ordered In0.5Ga0.5S0.5Se0.5 [P-6m2] by r²SCAN+D3(BJ) (remark: doubtful: it includes the strain energy of another functional's geometry) -> formation energy -0.71 eV atom⁻¹
K2GeWF12 [Cmmm] by PET-MAD-S 1.6 (machine-learned potential) -> formation energy -2.91 eV atom⁻¹
PtCo3Sn2Si2 [Pm] by r²SCAN -> formation energy -0.11 eV atom⁻¹
Mn3Fe2Ni5 [P4/mmm] by SevenNet-0 (machine-learned potential) -> formation energy 0.01 eV atom⁻¹
ZrTa3Si8 [Amm2] by GGA-PBEsol (remark: doubtful: it includes the strain energy of another functional's geometry) -> formation energy -0.45 eV atom⁻¹
NbC [P-6m2] by DFT-LDA (remark: doubtful: it includes the strain energy of another functional's geometry) -> formation energy -0.19 eV atom⁻¹ [lab value: NbC (Fm-3m): formation enthalpy -138 kJ/mol (298 K)]
TlGaSeTe [R3m] by PBE+D3(BJ) -> formation energy -0.18 eV atom⁻¹
H12CuSiN2O6 [P-1] by r²SCAN (remark: doubtful: it includes the strain energy of another functional's geometry) -> formation energy -1.00 eV atom⁻¹